Simulation summary

According to HSEsol, a Ba_Sr center (next to 6 Te) in Sr₄Te₃S in #221 (site fraction 1/16) has a calculated largest spacing between adjacent energy levels near the Fermi level of 2.557 eV and a calculated energy gap between occupied and unoccupied states of 2.557 eV. As measured, NaF (Fm-3m) has an electronic permittivity of 1.74 and a refractive index of 1.3258 (villiaumite, at 589 nm). At the r²SCAN level, B1 NaF shows a direction-averaged optical dielectric constant of 1.816, a n_avg (long-wavelength limit, mean over directions) of 1.347 and an optical birefringence (extraordinary minus ordinary) of 0.000.